Calculated properties

- amorphous 60.4Nb2O5-28.3Ta2O5-11.3WO3 (mol%): r2SCAN+rVV10 (remark: a learned potential made the glass) Young's modulus E 66.8 GPa, mean bond length 1.952 Å, formation energy per atom -2.84 eV atom⁻¹
- a-Si0.81Al0.19O0.377N1.019: r2SCAN+rVV10 (remark: a learned potential made the glass) material density 2.974 g/cm³, Young's modulus E 210 GPa, ⟨CN_cation⟩ 4.04, mean bond length 1.751 Å, formation energy per atom -1.56 eV atom⁻¹
- a-Al0.41Si0.24La0.23Ca0.12O1.193N0.244: r2SCAN+rVV10 (remark: a learned potential made the glass) material density 3.948 g/cm³, Young's modulus E 105 GPa, ⟨CN_cation⟩ 4.99, mean bond length 2.097 Å, formation energy per atom -2.98 eV atom⁻¹
- amorphous 50.4Al2O3-40.6ZrO2-9HfO2 (mol%): r2SCAN+rVV10 (remark: a learned potential made the glass) material density 4.416 g/cm³, Young's modulus E 146 GPa, ⟨CN_cation⟩ 5.25, mean bond length 1.937 Å, formation energy per atom -3.38 eV atom⁻¹
- amorphous 78SiO2-14.6B2O3-4.3Al2O3-3P2O5 (mol%): r2SCAN with HSE06's shift (remark: a learned potential made the glass) calculated Tauc band gap 7.78 eV, index of refraction (n) for 633 nm light 1.471
- Co77Fe12B11 metallic glass: r2SCAN meta-GGA (remark: a learned potential made the glass) material density 8.445 g/cm³, ⟨CN⟩ 12.4, mean bond length 2.464 Å, formation energy per atom 0.0624 eV atom⁻¹
- amorphous 51.3HfO2-16.4Al2O3-15.1Ta2O5-17.1ZrO2 (mol%): r2SCAN meta-GGA (remark: a learned potential made the glass) static dielectric constant ε_0 17.9
- a-Si0.65Sr0.21Al0.14O0.86N0.573: r2SCAN with HSE06's shift (remark: a learned potential made the glass) calculated Tauc band gap 4.97 eV, index of refraction (n) for 633 nm light 1.742
- amorphous 59.8Ga2O3·27.1In2O3·13.1SnO2: r2SCAN+rVV10 (remark: a learned potential made the glass) material density 5.875 g/cm³, Young's modulus E 116 GPa, ⟨CN_cation⟩ 5.02, mean bond length 1.996 Å, formation energy per atom -1.92 eV atom⁻¹
- a-As35Ge23In10Se32: r2SCAN with HSE06's shift (remark: a learned potential made the glass) index of refraction (n) for 1550 nm light 3.628
- amorphous Ge25Sb13Ga11Te51: HSE06 hybrid DFT (remark: a learned potential made the glass) calculated bandgap without tail states 1.31 eV
- a-Al0.62Ba0.2Si0.18O0.841N0.433: r2SCAN meta-GGA (remark: a learned potential made the glass) static dielectric constant ε_0 10.2